Y16Al15SiO48 [P-1, no. 2], (211)-oriented surface
functional: r²SCAN
surface energy γ: 1.61 J/m2

Ba2IrO3 [Immm, no. 71], (112)-oriented surface
functional: r²SCAN
surface energy γ: 0.75 J/m2

Ti5CoSb2 [I4/mcm, no. 140], (110)-oriented surface
functional: r²SCAN
surface energy γ: 1.21 J/m2

Ac2SnTe [I41/amd], (101) surface
functional: r²SCAN
surface energy γ: 0.64 J/m2

Li2SrSnTe4 [I-42m, no. 121], (100)-oriented surface
functional: r²SCAN+rVV10
surface energy γ: 0.37 J/m2

FeB-type LaSi [Pnma, no. 62], (101)-oriented surface
functional: r²SCAN
surface energy γ: 1.05 J/m2

CaLaGe3 [Cmcm], (010) surface
functional: r²SCAN
surface energy γ: 0.60 J/m2

La8Sc7VO24 [P-1, no. 2], (021)-oriented surface
functional: r²SCAN
surface energy γ: 1.24 J/m2

Be8Cd8Sn16BiP31 [P1, no. 1], (10-1)-oriented surface
functional: r²SCAN
surface energy γ: 0.77 J/m2

Hg3CdSe4 [Pmn21], (100) surface
functional: r²SCAN+rVV10
surface energy γ: 0.31 J/m2

TaGe [Immm, no. 71], (031)-oriented surface
functional: r²SCAN
surface energy γ: 1.83 J/m2

CaZn2 [P63/mmc], (10-12) surface
functional: r²SCAN
surface energy γ: 0.90 J/m2

Ca4GeN4 [P2_1/c, no. 14], (11-2)-oriented surface
functional: r²SCAN
surface energy γ: 1.04 J/m2

ikunolite (Bi4S3) [R-3m, no. 166], (0001)-oriented surface
functional: r²SCAN
surface energy γ: 0.06 J/m2

S8O [Pca2_1, no. 29], (211)-oriented surface
functional: r²SCAN+rVV10
surface energy γ: 0.17 J/m2

C6ON4 [P2_1/c, no. 14], (100)-oriented surface
functional: r²SCAN+rVV10
surface energy γ: 0.11 J/m2

ZnAl3 [Pm-3m, no. 221], (311)-oriented surface
functional: r²SCAN
surface energy γ: 1.02 J/m2

LaCu5Sn [Pnma, no. 62], (100)-oriented surface
functional: r²SCAN
surface energy γ: 1.25 J/m2

CaRhBi [Pnma], (101) surface
functional: r²SCAN+rVV10
surface energy γ: 0.94 J/m2

FeNi5Al2 [Pbam], (041) surface
functional: r²SCAN
surface energy γ: 2.08 J/m2

Fe3Co4Ge2 [P-3m1], (01-11) surface
functional: r²SCAN
surface energy γ: 2.37 J/m2

As5Se8 [F-43m, no. 216], (311)-oriented surface
functional: r²SCAN+rVV10
surface energy γ: 0.21 J/m2

Zr3ZnGa3 [Cmcm, no. 63], (010)-oriented surface
functional: r²SCAN
surface energy γ: 1.68 J/m2

Ti2AuAl [I4/mmm, no. 139], (100)-oriented surface
functional: r²SCAN
surface energy γ: 1.78 J/m2

gamma-Au5Zn8 [I-43m], (110) surface
functional: r²SCAN
surface energy γ: 0.97 J/m2

Ba2InGaO5 [Imma, no. 74], (001)-oriented surface
functional: r²SCAN
surface energy γ: 1.14 J/m2

Zn8Ge4Si4P15N [P1, no. 1], (12-1)-oriented surface
functional: r²SCAN
surface energy γ: 0.94 J/m2

L21 Ru2VGa, (331)-oriented surface
functional: r²SCAN
surface energy γ: 2.87 J/m2

YMoO3 [Pnma, no. 62], (121)-oriented surface
functional: r²SCAN+U+rVV10
surface energy γ: 1.82 J/m2

Sr2F5 [Ibam, no. 72], (121)-oriented surface
functional: r²SCAN+rVV10
surface energy γ: 0.65 J/m2

Sb5Se [Imm2], (010) surface
functional: r²SCAN+rVV10
surface energy γ: 0.38 J/m2

LuZnGaO4 [R3m, no. 160], (10-14)-oriented surface
functional: r²SCAN
remark: may be polar
surface energy γ: 1.39 J/m2